Task: estimate the MS0 result for BaCdAsF [P4/nmm].
Answer: formation energy per atom -1.95 eV per atom

Q: What does HLE16 give for the chromium ruthenium phosphide CrRuP [Pnma]?
A: The magnetic moment is 0.00 μ_B/atom.